PBEsol on HSE06 geometries predicts that Hf on Al's site next to Si on Al's site in α-Al2O3 in R-3c (charge +1, spin 1/2, about C3 symmetry, nucleus: Al with 6 O at 1.81 to 2.01 Å, 3.8 Å from the atom with the most spin, mean of 3 alike) (remark: this charge is never the stable one; the sign means little, as η is near 1) has a ²⁷Al nuclear quadrupole coupling constant (NQCC) of -3.93 MHz. r2SCAN on HSE06 geometries gives a Nb-for-Ga substitution in 3C-gallium(III) phosphide (charge +1, spin 1/2, about D2d symmetry, nucleus: Ga with 4 P at 2.35 to 2.38 Å, 3.91 Å from the atom with the most spin, mean of 8 alike) a Voronoi spin population of the atom of 0.016 electrons. r2SCAN+rVV10 gives P21/c-phase HfO2 with 3.12% of the cation sites taken by Al and 1.56% of the anion sites taken by H (fully relaxed Hf31AlO63H supercell, one special quasi-random structure) (remark: not checked against measurements) a bulk modulus K (VRH) of 195 GPa and a VRH shear modulus of 99 GPa. ωB97M-V/SMD//B3LYP-D4 gives the splitting of the Si–N linkage of Si(OSiH3)3-NHSiH3 (a molecular model of silicon oxynitride) by the H2PO4⁻ anion in aqueous media (with 3 extra explicit water molecules and 1 M etchant, via an associative route) (remark: this method missed its lab check) a ΔEel(separated reactants → product complex) of -76.3 kJ mol⁻¹. r2SCAN gives B on Si's site next to a vacancy of O in HfSiO4 in I41/amd (charge 0, Cs symmetry, local vibrational mode: the 2nd highest of 2) (remark: its lab check passed, but had no case like this; may lie within the host's longitudinal optical band) a change in harmonic wavenumber when the defect's boron-11 atom is replaced by boron-10 of 30.3 cm⁻¹. RPBE ΔSCF on r2SCAN+rVV10 geometries gives a surface Ir atom (bonded to 9 Ir, and to Mo of the adsorbate; 1.3 Å below the adsorbate-free surface's top heavy atom) beside reacted MoCl5 (split into Cl4Mo (on Ir and O) and Cl (on Ir)) on p(2×2)-O/Ir(111) (0.25 ML, fcc hollow) (0.98 nm⁻² coverage) (remark: its lab check passed, but had no case like this; other products may be lower) an Ir 4f7/2 binding energy (referenced to the Fermi level, calibrated to one measured line) of 60.63 eV and an Ir 4f7/2 chemical shift referenced to the substrate's own Ir 4f7/2 line of -0.18 eV. r2SCAN molecular dynamics gives one impact of a neutral 15 eV Ar atom on copper (111) after deposition of 9.1 Cl per nm² onto the bare surface (0° incidence, line of flight 0.84 Å from Cl located 1.6 Å above the top and 0.17 Å from Cu located 0.4 Å under the top, surface temperature 0 K, at the frame of greatest force on the projectile) (remark: the total energy wasn't well conserved; one trajectory, not a mean) a projectile kinetic energy of 5.63 eV. r2SCAN+rVV10//rev-vdW-DF2 predicts that the reaction SiH3Cl* → SiH3* + Cl* on Si-terminated TaSi2(10-12) precovered with 3.9 N(CH3)2 per nm² (1.53 nm² cell) (remark: the same calculation in rev-vdW-DF2 missed its lab check on clean surfaces' barriers; the layer rearranges into a higher form than its reference, and a lower one may exist; it binds differently on the clean surface) has a ΔΔE_TS (covered − clean, each vs. gas phase) of 1.41 eV. HSE06 + transition-state theory with a kT/h prefactor predicts that an O vacancy near the interface of GeO2 on Ge(001) (model 2) (1.5 Å into the Ge from interface 1, total charge 0, reaction: Ge-Ge + H2O → Ge-OH + H-Ge) (remark: one path at one site in one model; the products have a lower arrangement; not checked against measurements) has a common logarithm of the zero-point-corrected back-reaction rate in s⁻¹ at 125 °C of 5.4 and a common logarithm of the zero-point-corrected back-reaction rate in s⁻¹ at 400 °C of 8.7. HSE06 ΔSCF on r2SCAN+rVV10 geometries gives a C atom (bonded to 3 H and C; one of 6 alike) of intact adsorbed W(NtBu)2(NMe2)2 on hydroxylated monoclinic HfO2(-111), with 2.3 terminal OH and 2.3 bridging OH per nm² (coverage 0.57 per nm²) (remark: not checked against measurements; at best metastable, as a reacted form is lower) a core-level C 1s binding-energy shift (relative to C bonded to 3 H and C in gaseous W(NtBu)2(NMe2)2) of 0.11 eV. transition-state theory on PBEsol gives a W monomer at a close-packed step on Pd(100) (remark: the same calculation in r2SCAN+rVV10 missed its lab check on barriers; the adatom is metastable, as it's lower once it enters or rearranges the surface) a Γ_edge per path for hops along the step foot at 25 °C of 8.8e-08 s⁻¹, a Γ_edge per path for hops along the step foot at 100 °C of 0.00077 s⁻¹, a Γ_edge per path for hops along the step foot at 250 °C of 24 s⁻¹ and a Γ_edge per path for hops along the step foot at 400 °C of 7500 s⁻¹. r2SCAN with semicore states predicts that an In atom (bonded to 5 O at 2.04 to 2.18 Å) in amorphous In-Ga-Zn oxide (In:Ga:Zn = 1:4:1) (defect-free, quenched sample 7) (remark: such values missed their lab check, which had only other elements; a learned potential made the glass) has a ¹¹⁵In C_Q of 100 MHz. PBEsol predicts that a C-for-Zn substitution in zinc blende ZnSe in F-43m, no. 216 (charge state q = 0) (remark: from a small supercell, whose images affect the defect strongly) has a direction-independent on-site spring constant k of carbon of 6.4 eV/Å². r2SCAN gives a Ga atom (neighbours O at 1.82, 1.91, 1.94 and 2.03 Å; H at 1.62 Å; nearest metal Ga at 2.99 Å; 1.62 Å from the defect) at interstitial H (charge -1; as H on metal; nearest metals Ga at 1.6 Å, In at 2.0 Å, Ga at 2.7 Å, In at 2.7 Å and Ga at 3.3 Å) in amorphous In-Ga mixed oxide with a molar In-to-Ga ratio of 1:1 (remark: such values missed their lab check; a learned potential made the glass; usually not the lowest form at this charge) a ⁷¹Ga quadrupolar coupling constant C_Q of -10.4 MHz and an EFG tensor asymmetry of 0.33. r2SCAN+rVV10 gives the reaction Al(NMe2)2* + F* + HNMe2(g) → Al(NMe2)3* + HF(g) at a top Al atom (originally bonded to 6 F) on (01-12) surface of α-AlF3 at its hexacoordinate site (1.92 nm² surface cell) (remark: not checked against measurements; a state may be metastable) a ΔE_rxn for the ligand-uptake step of 1.30 eV. r2SCAN gives an O atom (bonded to 4 In; 3.49 Å from the defect) at an O vacancy holding two H (charge 0; as two H on metals; the missing O was bonded to 2 In and 1 Ga; nearest metals Ga at 1.9 Å, In at 2.0 Å, In at 2.1 Å, In at 3.4 Å and In at 3.8 Å) in amorphous In-Ga mixed oxide with a molar In-to-Ga ratio of 2:1 (remark: such values missed their lab check; a learned potential made the glass; the structure isn't a minimum in HSE06; includes a lasting rearrangement of the glass) a ¹⁷O quadrupolar coupling constant C_Q of 2.28 MHz and an EFG tensor asymmetry of 0.72. PBE0-D3(BJ)//ωB97X-D3(BJ) predicts that the reactant complex of the gas-phase protolysis In(CH3)3 + CH3CH(CH3)OH → In(CH3CH(CH3)O)(CH3)2 + CH4 (singlet) (remark: not checked against measurements) has an enthalpy minus the summed enthalpies of the isolated reactants, all at 298 K of -47.5 kJ mol⁻¹. r2SCAN+rVV10 gives the band of the symmetric Mo-F stretch of F bonded to three Mo (one mode per cell) at the reacting site before the step WF5* → WF4* + F* (earlier: WF6 dissociates at its bond to F) on adsorbate-free Mo(110) (cell area 1.1 nm²) (remark: such values missed their lab check in r2SCAN+rVV10) a harmonic normal-mode frequency of 412 cm⁻¹. ωB97M-V with measured sublimation enthalpies and rev-vdW-DF2's formation energy of the solid predicts that the deposition of Mo5Si3(s) from 5 MoCl4(g) and 32 SiHCl3(g) with release of 29 SiCl4(g) and 16 H2(g) (remark: this method missed its lab check) has a ΔH(298 K) of reaction of -21.30 eV. LAK ΔSCF on r2SCAN geometries gives an O atom (neighbours In at 2.10 Å (which has 5 O), In at 2.15 Å (6 O), In at 2.23 Å (6 O); 1.64 Å from the defect) at an O vacancy holding one H (charge +1; as H on metal; the missing O was bonded to 4 In; nearest metals In at 2.3 Å, In at 2.4 Å, In at 2.5 Å, In at 2.5 Å and In at 3.0 Å) in amorphous In2O3 (remark: not checked against measurements; a learned potential made the glass; without the cell's charged background, about 0.2 eV higher per unit of positive charge) a XPS chemical shift ΔEb of the O 1s level relative to its mean in the defect-free film of -0.15 eV. HSE06-D3(BJ)//r2SCAN+rVV10 predicts that the reaction O-SiH2(NEt2)* + H2O → O-SiH(NEt2)(OH)* + H2 (co-reactant's ligand exchange; following O-H* + SiH2(NEt2)2 → O-SiH2(NEt2)* + HNEt2; the grafted Si is bonded to one O of the surface) on SiO2(101) (α-cristobalite, 4.9 single silanols/nm²) (1.63 nm² supercell) (remark: r2SCAN+rVV10 missed its lab check on barriers; a higher saddle may lie on the way) has a transition-state energy above the adsorbed reactants of 1.59 eV, an ETS relative to the separated reactants of 0.87 eV and an activation barrier for the reverse reaction, starting from the adsorbed products of 1.43 eV. HSE06 predicts that Hf_Mo–H_ad defect pair in a free-standing trigonal-prismatic (2H) MoSe2 monolayer (remark: the same atoms are lower as another defect; not checked against measurements) has an Eb for neutral defects (isolated defects minus complex) of 1.35 eV. B3LYP-D4/C-PCM gives the fourth intermediate in the aqueous oxidation of the In-P bond of In(OH)2(H2O)-PH2 (a cluster model of InP) by H2O2 (2 further explicit waters, etchant at 1 mol/L, multistep oxidation; at this point: with the bond whole and a new group other than water on the metal after the oxidant has split) an In–P distance to the leaving group of 2.546 Å. r2SCAN gives an O vacancy with 2 N in place of 2 O beside it near the interface of amorphous SiO2 on amorphous InGaZnO4 (1.3 Å into the amorphous InGaZnO4 from interface 1) (remark: one site in one model; a metastable level in HSE06; the glass itself may hold the carrier; the defect moves or rebonds away from this site; a nearby site is lower; a lower state of another sort isn't counted; includes a wider rearrangement of the stack; an unsure charge correction; the same calculation in HSE06 missed its lab check) a thermodynamic transition level ε(+5/+4) relative to the valence band maximum of amorphous InGaZnO4 of 0.20 eV.